Task: estimate the r2SCAN+rVV10 result for glassy 33.5SnO2·32.4ZnO·25.9SiO2·8.1Ga2O3 (remark: a learned potential made the glass).
Answer: Cahill-Pohl minimum thermal conductivity at 300 K 0.99 W/(m K), Cahill-Pohl minimum thermal conductivity at high temperature 1.1 W/(m K), longitudinal speed of sound 5.30 km/s and transverse speed of sound 2.77 km/s

Q: What does r2SCAN+rVV10 give for amorphous Ti62Mg38 oxide (remark: a learned potential made the glass)?
A: The Cahill-Pohl minimum thermal conductivity at 300 K is 1.3 W/(m K), the Cahill-Pohl minimum thermal conductivity at high temperature is 1.6 W/(m K), the longitudinal speed of sound is 6.90 km/s and the transverse speed of sound is 3.62 km/s.

Task: estimate the r2SCAN+rVV10 result for glassy As22Sb39Te39 (remark: a learned potential made the glass; its conductivities tend to be high).
Answer: Cahill-Pohl minimum thermal conductivity at 300 K 0.26 W/(m K), Cahill-Pohl minimum thermal conductivity at high temperature 0.27 W/(m K), longitudinal speed of sound 2.35 km/s and transverse speed of sound 1.26 km/s

Task: estimate the r2SCAN+rVV10 result for glassy 81.3ZnO·9.9Al2O3·8.8SnO2 (remark: a learned potential made the glass).
Answer: Cahill-Pohl minimum thermal conductivity at 300 K 0.98 W/(m K), Cahill-Pohl minimum thermal conductivity at high temperature 1.1 W/(m K), longitudinal speed of sound 5.29 km/s and transverse speed of sound 2.70 km/s

Q: What does r2SCAN+rVV10 give for glassy 85.1SiO2·14.9Y2O3 (remark: a learned potential made the glass)?
A: The Cahill-Pohl minimum thermal conductivity at 300 K is 0.97 W/(m K), the Cahill-Pohl minimum thermal conductivity at high temperature is 1.1 W/(m K), the longitudinal speed of sound is 5.43 km/s and the transverse speed of sound is 3.09 km/s.

Task: estimate the r2SCAN+rVV10 result for amorphous Hf59Al41 oxynitride with 46% N (remark: a learned potential made the glass).
Answer: Cahill-Pohl minimum thermal conductivity at 300 K 1.0 W/(m K), Cahill-Pohl minimum thermal conductivity at high temperature 1.2 W/(m K), longitudinal speed of sound 5.39 km/s and transverse speed of sound 2.87 km/s

Task: estimate the r2SCAN+rVV10 result for glassy Ge33.33O66.67 (remark: a learned potential made the glass).
Answer: Cahill-Pohl minimum thermal conductivity at 300 K 0.69 W/(m K), Cahill-Pohl minimum thermal conductivity at high temperature 0.73 W/(m K), longitudinal speed of sound 3.73 km/s and transverse speed of sound 2.23 km/s

Task: estimate the r2SCAN+rVV10 result for amorphous Hf65Ba35 oxynitride with 31% N (remark: a learned potential made the glass).
Answer: Cahill-Pohl minimum thermal conductivity at 300 K 0.64 W/(m K), Cahill-Pohl minimum thermal conductivity at high temperature 0.68 W/(m K), longitudinal speed of sound 3.88 km/s and transverse speed of sound 1.99 km/s

Q: What does r2SCAN+rVV10 give for glassy 59.4SiO2·14.3B2O3·26.3ZrO2 (remark: a learned potential made the glass)?
A: The Cahill-Pohl minimum thermal conductivity at 300 K is 0.95 W/(m K), the Cahill-Pohl minimum thermal conductivity at high temperature is 1.1 W/(m K), the longitudinal speed of sound is 5.16 km/s and the transverse speed of sound is 2.87 km/s.

Q: What does r2SCAN+rVV10 give for glassy Ge21As14Sb27S38 (remark: a learned potential made the glass; its conductivities tend to be high)?
A: The Cahill-Pohl minimum thermal conductivity at 300 K is 0.37 W/(m K), the Cahill-Pohl minimum thermal conductivity at high temperature is 0.38 W/(m K), the longitudinal speed of sound is 2.85 km/s and the transverse speed of sound is 1.62 km/s.

Task: estimate the r2SCAN+rVV10 result for glassy Ge19Te12Se47S22 (remark: a learned potential made the glass; its conductivities tend to be high).
Answer: Cahill-Pohl minimum thermal conductivity at 300 K 0.25 W/(m K), Cahill-Pohl minimum thermal conductivity at high temperature 0.25 W/(m K), longitudinal speed of sound 2.13 km/s and transverse speed of sound 1.14 km/s

Task: estimate the r2SCAN+rVV10 result for glassy Hf0.68Al0.17Si0.15O0.766N0.766 (remark: a learned potential made the glass).
Answer: Cahill-Pohl minimum thermal conductivity at 300 K 0.98 W/(m K), Cahill-Pohl minimum thermal conductivity at high temperature 1.1 W/(m K), longitudinal speed of sound 5.20 km/s and transverse speed of sound 2.73 km/s

Q: What does r2SCAN+rVV10 give for glassy Si0.76Al0.24O0.629N0.834 (remark: a learned potential made the glass)?
A: The Cahill-Pohl minimum thermal conductivity at 300 K is 1.5 W/(m K), the Cahill-Pohl minimum thermal conductivity at high temperature is 2.1 W/(m K), the longitudinal speed of sound is 8.77 km/s and the transverse speed of sound is 5.04 km/s.

Task: estimate the r2SCAN+rVV10 result for glassy 52.6SiO2·33.1GeO2·7.4Al2O3·6.9B2O3 (remark: a learned potential made the glass).
Answer: Cahill-Pohl minimum thermal conductivity at 300 K 0.92 W/(m K), Cahill-Pohl minimum thermal conductivity at high temperature 1.0 W/(m K), longitudinal speed of sound 4.90 km/s and transverse speed of sound 2.94 km/s

Task: estimate the r2SCAN+rVV10 result for amorphous La43Ga37Nb20 oxide (remark: a learned potential made the glass).
Answer: Cahill-Pohl minimum thermal conductivity at 300 K 0.81 W/(m K), Cahill-Pohl minimum thermal conductivity at high temperature 0.89 W/(m K), longitudinal speed of sound 4.75 km/s and transverse speed of sound 2.35 km/s

Q: What does r2SCAN+rVV10 give for glassy 76.5HfO2·23.5Nb2O5 (remark: a learned potential made the glass)?
A: The Cahill-Pohl minimum thermal conductivity at 300 K is 0.89 W/(m K), the Cahill-Pohl minimum thermal conductivity at high temperature is 0.98 W/(m K), the longitudinal speed of sound is 4.71 km/s and the transverse speed of sound is 2.52 km/s.